## FeCoBi2O6 (space group P1, No. 1)
a test of r2SCAN+U's magnetic order (no splitting calculated) results
average altermagnetic spin splitting (HSE06): 0.000 eV

## NiFeS4 (space group P21/c)
a study of an altermagnet's splitting in HSE06 (with r2SCAN's k-mesh correction) results
remark: from a coarse k-mesh
average altermagnetic spin splitting (HSE06): 0.047 eV

## VFeCuO5 (space group C2/c, No. 15)
a study of an altermagnet's splitting in HSE06 (with r2SCAN's k-mesh correction) results
remark: from a coarse k-mesh
average altermagnetic spin splitting (HSE06): 0.057 eV

## VOHF (space group Cc, No. 9)
a study of an altermagnet's splitting in HSE06 (with r2SCAN's k-mesh correction) results
average altermagnetic spin splitting (HSE06): 0.086 eV

## WScO4 (space group P21, No. 4)
a test of r2SCAN+U's magnetic order (no splitting calculated) results
average altermagnetic spin splitting (HSE06): 0.000 eV

## Mn4FeCl10 (space group Pnnm)
a study of an altermagnet's splitting in HSE06 (with r2SCAN's k-mesh correction) results
remark: from a coarse k-mesh
average altermagnetic spin splitting (HSE06): 0.082 eV

## NiCoF4 (space group I41md)
a study of an altermagnet's splitting in HSE06 (with r2SCAN+U's k-mesh correction) results
remark: from a coarse k-mesh
average altermagnetic spin splitting (HSE06): 0.027 eV

## TlMn2AsTe (space group Cmcm, No. 63)
a test of r2SCAN's magnetic order (no splitting calculated) results
average altermagnetic spin splitting (HSE06): 0.000 eV